Simulation summary

B13As3 (P1) | diffusion Monte Carlo on cohesion (with LDA's fixed nodes, against r2SCAN+rVV10) | ΔE_coh (DMC − DFT): -0.21 eV/atom